When an O atom (bonded to 1 Ga and 3 Zn at 1.88 to 2.05 Å) in amorphous phase of In-Ga-Zn-O with 1:3:6 cation stoichiometry (quenched structure 2, no defects) is calculated with r²SCAN with semicore states (remark: such values missed their lab check; a learned potential made the glass), the quadrupole coupling C_Q of ¹⁷O is 3.01 MHz.
When rutile TiO2 with 1 Mg for Ti and 1 O vacancy in 8 formula units (lowest arrangement found, (110) film at -2% biaxial strain, space group Cm) is calculated with r²SCAN+rVV10 (remark: not checked against measurements; for one orientation of the dopants), the strain energy relative to the stress-free cell is 40.4 meV per formula unit and the mean in-plane stress (positive if tensile) is -10.6 GPa.
We ran r²SCAN+rVV10 on monoclinic P21/c Hf<sub>0.5</sub>Zr<sub>0.5</sub>O<sub>2</sub> with 12.5% cation-site Ga doping and 3.12% of O sites vacant for charge compensation (coherent with the (001) plane of the polar phase at -2% biaxial strain, in its own most stable orientation, one SQS supercell (Hf<sub>14</sub>Zr<sub>14</sub>Ga<sub>4</sub>O<sub>62</sub>)) and found that its density is 7.828 g/cm³ and its effective polar phonon frequency is 356 cm-1.
When the reaction N-H* + Hf(NMe2)4 → N-Hf(NMe2)3* + HNMe2 (first ligand exchange) on amorphous Si3N4 with 4.3 NH2 and 4.3 NH per nm² (1.16 nm² supercell) is calculated with ωB97M-V//r²SCAN+rVV10 (remark: not checked against measurements; its edge-sharing tetrahedra may be unusually reactive; one patch of a glass that a learned potential made), the reaction energy (from the separated reactants to the separated products) is -0.85 eV, the reaction energy (from the separated reactants to the adsorbed products, before desorption) is -1.63 eV and the desorption energy of the gaseous product is 0.78 eV.
When the dissociation of adsorbed C<sub>2</sub>H<sub>4</sub> into adsorbed CH<sub>2</sub>CH and H on C-precovered Ir(111) (3.9 C atoms per nm²) (supercell area of 1.03 nm²) is calculated with harmonic transition-state theory on r²SCAN+rVV10//rev-vdW-DF2 (remark: the same calculation in rev-vdW-DF2 missed its lab check on clean surfaces' barriers; the search may have missed a lower arrangement of the layer; any barrier to entering the layer is left out), the log10 of the reaction probability per collision from the gas (300 °C, if the layer doesn't block it) is 0.0.
We ran a mean-field microkinetic model on rev-vdW-DF2 (worse than guessing on published processes) on NiSi-on-NiSi(111) thermal ALD (Ni/Si-terminated starting surface, NiCl<sub>2</sub> pulse then Si<sub>3</sub>H<sub>8</sub> pulse) (doses: 10 Pa for 2 s then 100 Pa for 10 s, with 5 s purges) (remark: this model missed its lab check; growth from the precursor alone may be false; some by-products' volatility is assumed; unlimited, CVD-like growth from an endless supply of gas, off the film's composition; the amount may depend on the film's assumed reach) and found that its net Ni growth per cycle (400 °C) is 48 atoms/nm² and its net Si growth per cycle (400 °C) is 96 atoms/nm².
When single Rh atom on a pristine 2D InSe sheet, one monolayer thick and freestanding (landing site, 64 atoms in the sheet supercell) is calculated with HSE06+rVV10 on r²SCAN+rVV10 geometries, the highest filled level relative to the vacuum (on the atom's side) is -6.19 eV and the lowest empty level relative to the vacuum (on the atom's side) is -4.32 eV.
When Cr at the Nb position in ferroelectric LiNbO<sub>3</sub> is calculated with HSE06 hybrid DFT (remark: a further charge may be stable; this method missed its lab check), the highest stable charge is 1 e and the lowest stable charge is -2 e.